We ran PBE0-D3(BJ) on the gas-phase reaction Lu(OMe)3 → Lu(OMe)2 + OMe and found that its length of the Lu-O bond to the dissociating ligand before dissociation is 1.989 Å, its cumulative Wiberg-Mayer bond order of the leaving ligand to the remaining fragment is 0.91, its relaxed force constant of the bond that breaks is 321 N/m, its q_Bader(LG), reactant (LG = leaving group) is -0.74 e and its bond snapping energy (electronic, unrelaxed fragments) is 439 kJ/mol.